tetragonal Ba₂LiAg₃InGe₃ (space group P4̄m2, #115) | r2SCAN | formation enthalpy -0.35 eV atom⁻¹
monoclinic Tl₄ZrTe₄ (110) (space group C2/m, #12), 8.1 Å film | PBEsol | E_vac − E_VBM 4.53 eV
TaTi7N4 (space group C2/m), far pair | PBEsol (remark: doubtful) | energy change ΔE on forming the pair from isolated defects 0.061 eV
tetragonal MoCoNi₂Si₅ (100) (space group I4̄m2, #119), 3.8 Å film | HSE06 (remark: doubtful: it includes the strain energy of another functional's geometry) | surface energy σ 1.74 J m-2